Calculated properties

VTiSi in I4/mmm by r2SCAN => resistivity at 300 K 38.0 μΩ cm